First-principles data

DFT-r2SCAN gives orthorhombic OsB₂ (Pmmn) a percent change of axes for 1 percent of volume (a) of 0.41, a percent change of axes for 1 percent of volume (b) of 0.33 and a percent change of axes for 1 percent of volume (c) of 0.26.